Computed values

Compound, System, Method, Remark, ΔEB(O 1s) with respect to the pristine-film O average [eV]
amorphous In-Ga-Zn-O (In:Ga:Zn = 4:1:1), "O atom (neighbours In at 2.10 Å (which has 5 O), In at 2.15 Å (5 O), In at 2.18 Å (4 O); 2.34 Å from the defect) at an O vacancy with one H 3.6 Å away (charge -1; as H on metal; the missing O was bonded to 2 In, 1 Ga and 1 Zn; the metals nearest to the vacant site are Zn at 1.8 Å, In at 1.8 Å, Zn at 2.5 Å, In at 2.7 Å and In at 3.5 Å)", LAK ΔSCF on r²SCAN geometries, "not checked against measurements; a learned potential made the glass; it may ionize in a larger cell; metals trap two of the electrons, and in HSE06 such forms are almost never as stable as charge +1; without the cell's charged background, about 0.2 eV higher per unit of positive charge", -0.99